First-principles data

| crystal | symmetry | theory | result |
|---|---|---|---|
| Sr2MnHfSe5 | Cmc21, orthorhombic | r2SCAN+rVV10 | electron density of states mass 0.90 m_e; effective density of conduction states at 300 K 2.1e+19 per cm³; distance to the next conduction band of its spin 0.18 eV; hole mass 1.9 m_e; hole density of states mass 2.1 m_e; effective density of valence states at 300 K 7.7e+19 per cm³ |
| RbLaCdS3 | Cmcm | r2SCAN+rVV10 | formation energy -1.69 eV per atom |
| LaMgIn2 | P4/mmm, tetragonal | DFT (r2SCAN) | reflectance (450 nm) 64 %; reflectance (550 nm) 70 %; reflectance (633 nm) 70 %; reflectance (650 nm) 71 % |
| K3SrF7 | Cm, monoclinic | hybrid DFT (HSE06) | theoretical band gap 2.68 eV |
| MgCdSe2 | P3m1 | r2SCAN+rVV10 | hole mass (in the ab plane) 0.83 m_e; hole mass (along c) 3.4 m_e |
| CsYP4O12 | P21/c, monoclinic | DFT (r2SCAN) | electrons per atom (filled shells, Cs 5p) 6.0; band centre from the valence band top (filled shells, Cs 5p) -5.38 eV; electrons per atom (filled shells, Y 4d) 1.1; band centre from the valence band top (filled shells, Y 4d) -3.45 eV; electrons per atom (filled shells, P 3p) 1.1; band centre from the valence band top (filled shells, P 3p) -5.43 eV |
| Y6PoO12 | R-3 | hybrid DFT (HSE06) | theoretical least direct gap 2.96 eV; theoretical band gap with spin-orbit coupling 2.88 eV; theoretical least direct gap with spin-orbit coupling 3.00 eV |
| LaCu4As3 | P4/mmm | DFT (r2SCAN) | permittivity at 633 nm (ε1) -1.3; permittivity at 633 nm (ε2) 9.9 |
| Sm4Mo4O11 | Pbam, orthorhombic | r2SCAN+U | formation energy -2.76 eV per atom |
| MnGaB | Cmmm, orthorhombic | DFT (r2SCAN) | resistivity times mean free path along worst axis 90.0 ×10⁻¹⁶ Ω m² |
| RbInH2 | Pnma, orthorhombic | DFT (r2SCAN) | volume 22.4 Å³ per atom |
| Fr2RbTlBr6 | Fm-3m | hybrid DFT (HSE06) | theoretical band gap 2.75 eV |